{"formula": "CrTi3Rb2O9", "sg": "C2/m", "xc": "PBE+U", "formation energy [eV/atom]": -2.9}
{"formula": "germanium(II) sulfide", "sg": "P6_3mc", "xc": "TPSS", "remark": "doubtful: it includes the strain energy of another functional's geometry", "formation energy [eV/atom]": -0.1, "measured": "GeS (orthorhombic, Pnma): formation enthalpy -69 kJ/mol"}
{"formula": "millerite-type nickel monoselenide", "xc": "SevenNet-l3i5 (machine-learned potential)", "remark": "doubtful: it includes the strain energy of another functional's geometry", "formation energy [eV/atom]": -0.3, "measured": "NiSe (phase not stated): formation enthalpy -74.893 kJ/mol"}
{"formula": "Cu3NiPt2", "sg": "P-3m1", "xc": "PBEsol", "remark": "doubtful: it includes the strain energy of another functional's geometry", "formation energy [eV/atom]": 0.0}
{"formula": "NbTaP2", "sg": "Imm2", "xc": "PBE", "formation energy [eV/atom]": -1.0}
{"formula": "Ti4ZrN5", "sg": "I4/m", "xc": "optB88-vdW", "formation energy [eV/atom]": -2.1}
{"formula": "InGaPSb", "sg": "Pmn21", "xc": "SevenNet-0 (machine-learned potential)", "formation energy [eV/atom]": -0.2}
{"formula": "SiIn", "sg": "Pm-3m", "xc": "PW91", "remark": "doubtful: it includes the strain energy of another functional's geometry", "formation energy [eV/atom]": 0.5}